DFT results

Task: estimate the LDA (VWN) result for a (110)-oriented surface of FeNbRu2 in P4/mmm (8.8 Å slab).
Answer: electronic density of states near the Fermi level (within about 0.2 eV) 1.016 states/eV per atom, spin polarization near the Fermi level -2.23 % and largest local magnetic moment (spin contribution) 2.860 μB

Task: estimate the HSE06 result for the (010) surface of La2CoAg in P21/m (4.5 Å film) (remark: doubtful).
Answer: electronic density of states near the Fermi level (within about 0.2 eV) 0.419 states/eV per atom